Computed values

Crystal; Space group; Case; Functional; Remark; Result
YGaSiGe; P4/mmm; 2 + 2 superlattice; TM; doubtful: it includes the strain energy of another functional's geometry; formation energy -0.50 eV per atom
ordered Zr₀.₅Ti₀.₅Te; P6̄m2; 3 + 3 superlattice; r2SCAN meta-GGA; -; "ρ_calc 7.178 g/cm3; mean nearest-neighbour (NN) spacing 2.854 Å; unit-cell edge length a 3.743 Å; c-axis length 22.56 Å; Zr–neighbour distance averaged over the 6 closest atoms 2.920 Å; Ti–neighbour distance averaged over the 6 closest atoms 2.810 Å"
BaSrMg₂O₈; C2; 1 + 1 superlattice; r2SCAN meta-GGA; -; cell volume per atom 12.9 Å³/atom
MnNi₂Pd₂Cu₃; P4mm; 1 + 1 superlattice; DFT (PBEsol); -; "ρ_calc 9.880 g/cm3; mean nearest-neighbour (NN) spacing 2.496 Å; unit-cell edge length a 3.764 Å; c-axis length 6.830 Å; Pd–neighbour distance averaged over the 8 closest atoms 2.629 Å; Ni–neighbour distance averaged over the 8 closest atoms 2.457 Å"
FeCo₄Pd₃; I4/mmm; -; DFT-LDA; doubtful: it includes the strain energy of another functional's geometry; formation energy 0.11 eV per atom
Mn₄Co₂SnSi; P4̄m2; 1 + 1 superlattice; DFT (PBEsol); doubtful; "ρ_calc 8.530 g/cm3; mean nearest-neighbour (NN) spacing 2.442 Å; unit-cell edge length a 4.008 Å; c-axis length 5.869 Å; Sn–neighbour distance averaged over the 8 closest atoms 2.566 Å; Si–neighbour distance averaged over the 8 closest atoms 2.407 Å"
MnV₂Mo; Immm; -; r2SCAN meta-GGA; -; computed energy band gap 0.00 eV
Cr₂TiSe₄; C2/m; -; vdW-DF2; -; "DOS within ~0.4 eV of EF 0.540 states/eV per atom; spin polarization near EF 32.88 %; maximum local spin moment 3.089 μB"